Computed values

SeF (P1) by r2SCAN+rVV10 -> atomic volume 20 Å³/atom